First-principles data

Compound & Symmetry & experiment & Method & Remark & Result \\
\hline
FePt & Pm-3m & FePt (tetraferroplatinum, tetragonal, P4/mmm): density = 15.16 g/cm³ & DFT (r2SCAN) & not the ground state & crystal density 14.68 g/cm^3; avg. NN distance rNN 2.642 angstrom; a-axis lattice constant 3.050 angstrom; minimum Pt–neighbor distance d_min 2.642 angstrom \\
Cs4AsI & Imma & - & DFT (r2SCAN) & - & crystal density 3.461 g/cm^3; avg. NN distance rNN 3.662 angstrom; a-axis lattice constant 12.69 angstrom; unit-cell edge length b 17.68 angstrom; length of lattice vector c 12.55 angstrom \\